- L10 NiFe [P4/mmm]: r2SCAN+rVV10 DOS within ~0.2 eV of E_F 0.618 states/eV per atom, Fermi velocity averaged over the Fermi surface 5.102 10⁵ m/s, spin polarisation in the vicinity of the Fermi level -53.16 %, highest spin moment of any atom 2.955 μB; vs experiment: Fe0.5Ni0.5 (alloy, Fm-3m): ordered moment 2.54 μB (single crystal, for Fe, 300 K, disordered, neutron scattering)
- CaBi₂O₆ [P-31m, no. 162], +1% equibiaxial strain in (10-10), other strain components zero: PBEsol computed min. direct gap 1.242 eV